Simulation summary

crystal  symmetry  functional  reflectance at 450 nm [%]  reflectance at 550 nm [%]  reflectance at 633 nm [%]  reflectance at 650 nm [%]
LaCo$_2$Al$_2$B  P4/mmm  r2SCAN meta-GGA  41  46  44  43